Relaxed structures from a DFT study of F on O's site next to a vacancy of O in GeO2 (P3121)

They can include metastable forms, forms that only their symmetry keeps from distorting, and reference structures, such as a clean host or a free molecule. Many lattices were held, and may come from another functional. Learned potentials proposed many of the starting structures, and made any amorphous part.

A supercell with the defect (1 F, 42 Ge and 82 O atoms, charge +1), relaxed in r2SCAN:
125
Lattice="-2.4936 4.3191 -11.3491 12.4682 -4.3191 0 -9.9746 -8.6383 0" pbc="T T T"
Ge -3.602 -6.258 -11.312
Ge 1.387 -6.269 -11.343
Ge 3.891 -1.957 -11.344
Ge -1.095 -1.942 -11.317
O -9.277 -4.754 -10.923
O -6.708 -0.382 -10.853
O -1.736 -0.383 -10.854
O 3.252 -0.405 -10.852
O -4.244 -4.711 -10.816
O 0.749 -4.72 -10.839
O 8.182 -0.369 -10.844
O 1.22 -7.348 -9.969
O -6.292 -3.008 -9.98
O -1.311 -3.024 -9.955
O 3.715 -3.014 -9.953
O 1.203 1.289 -10.009
O -3.74 1.357 -9.986
O -3.834 -7.34 -9.948
Ge -10.221 -4.36 -9.492
Ge -0.272 -4.343 -9.462
Ge 4.742 -4.348 -9.469
Ge -2.747 0.008 -9.478
Ge 2.241 -0.015 -9.472
Ge -5.265 -4.318 -9.44
Ge 7.179 -0.014 -9.44
O -1.302 -5.662 -8.957
O 3.691 -5.655 -8.971
O -3.836 -1.273 -8.989
O -1.276 2.959 -8.982
O -6.317 -5.614 -8.909
O 1.202 -1.318 -8.927
O 6.154 -1.338 -8.919
O -1.794 -8.271 -8.054
O -9.194 -3.986 -8.116
O 5.743 -3.979 -8.069
O -4.267 -3.894 -8.058
O 0.723 -3.942 -8.069
O -1.777 0.375 -8.061
O 3.239 0.372 -8.078
Ge -1.147 -6.721 -7.565
Ge 3.864 -6.74 -7.603
Ge 1.344 -2.396 -7.555
Ge 6.382 -2.434 -7.568
Ge -3.673 -2.319 -7.59
Ge -1.138 1.927 -7.567
Ge -6.133 -6.709 -7.549
O 0.511 -7.018 -7.088
O -4.465 -6.926 -7.064
O -6.946 -2.623 -7.081
O 8.04 -2.627 -7.064
O -1.997 -2.53 -7.119
O 2.997 -2.685 -7.013
O 0.51 1.635 -7.046
O 0.535 -10.32 -6.184
O 3.025 -6.106 -6.196
O -1.964 -6.011 -6.178
O -4.496 -1.624 -6.196
O -6.973 -6.125 -6.119
O 5.553 -1.844 -6.116
O 0.539 -1.741 -6.125
Ge 1.358 -6.327 -5.72
Ge -3.632 -6.221 -5.689
Ge 6.319 -6.224 -5.696
Ge -1.173 -1.885 -5.723
Ge 3.876 -1.939 -5.713
Ge 8.853 -1.917 -5.674
Ge -8.634 -6.377 -5.635
O 0.723 -4.75 -5.3
O -1.773 -9.004 -5.196
O -4.282 -4.669 -5.206
O 5.6 -4.686 -5.198
O 3.335 -0.37 -5.189
O -1.737 -0.329 -5.167
O 3.241 -9.139 -5.112
O -1.32 -2.979 -4.359
O -8.814 -7.518 -4.278
O -3.777 -7.263 -4.28
O 1.214 -7.339 -4.294
O 6.185 -7.251 -4.278
O 8.681 -2.966 -4.274
O 3.606 -2.97 -4.184
Ge -0.212 -4.251 -3.906
Ge 2.229 -8.662 -3.761
Ge -2.735 -8.578 -3.789
Ge -5.259 -4.274 -3.801
Ge 9.719 -4.283 -3.773
Ge 2.332 -0.068 -3.758
Ge 4.746 -4.348 -3.716
O -6.297 -5.583 -3.277
O 8.687 -5.61 -3.29
O 6.198 -1.248 -3.253
O 1.177 -9.954 -3.233
O 3.654 -5.588 -3.187
O -1.201 -5.488 -3.196
O 0.99 -3.623 -2.772
Ge 2.186 -2.366 -2.847
O 3.251 -8.256 -2.39
O -6.664 -8.206 -2.397
O -1.689 -8.18 -2.438
O -4.23 -3.914 -2.423
O 5.803 -3.885 -2.418
O 10.741 -3.94 -2.386
Ge 1.373 -11.023 -1.854
Ge -6.075 -6.632 -1.887
Ge -1.062 -6.645 -1.887
Ge -3.603 -2.366 -1.913
Ge 6.416 -2.325 -1.885
Ge 3.869 -6.721 -1.843
O 3.046 -11.254 -1.391
O -4.413 -6.888 -1.413
O 0.602 -6.884 -1.405
O 5.549 -6.927 -1.402
O 3.157 -2.713 -1.448
O -1.931 -2.594 -1.426
O 8.07 -2.579 -1.397
F 0.464 -1.605 -0.565
O -4.403 -10.332 -0.48
O -6.928 -6.008 -0.489
O -1.913 -6.023 -0.483
O 8.043 -6.034 -0.501
O 0.561 -10.362 -0.444
O 3.075 -6.06 -0.428
Ge -3.579 -6.254 -0.004
Ge 3.897 -1.961 -0.036
Ge -1.16 -1.906 -0.02
